First-principles data

VZnGa2 intermetallic (P4/mmm) by DFT (r2SCAN) => D_calc 7.454 g/cc, mean NN distance 2.698 Å, lattice parameter along the a axis 3.921 Å, unit cell dimension c 3.706 Å, ⟨dNN⟩ (V site, 12-fold coordination) 2.723 Å
silver gold germanide Ag4Au4Ge (I4/mmm) by DFT-PBEsol => frequency of the lowest Γ-point optical mode (negative values denote imaginary frequencies) 60.34 cm^-1
magnesium gallium silicide Mg2GaSi (Amm2), under uniaxial strain of -1.5% in the [100] direction by SevenNet-l3i5 (machine-learned potential) => cell volume per atom 20 Å³/atom
Lu4Ir2AgAuC2 (I4/mmm), strained +3.38% in shear between [100] and [001] by MACE-MPA-0 (machine-learned potential) => elastic strain energy 2.373 meV/atom, shear stress σs 1.250 GPa
ScCu2In3 intermetallic (P6/mmm) by DFT-PBEsol => compression modulus 83 GPa
Al6P2As3Sb (P3m1) by optB86b-vdW => ΔHf -0.4 eV per atom
RuNiIr intermetallic (I4mm) by SevenNet-0 (machine-learned potential) => Hill shear modulus 60.82 GPa, Young's modulus E in the Hill approximation 171.5 GPa, C11 422.4 GPa, C12 261.0 GPa, C13 296.8 GPa, C33 321.4 GPa
ordered In0.6Al0.4P0.4As0.6 (R3m) by MACE-MPA-0 (machine-learned potential) => compression modulus 66 GPa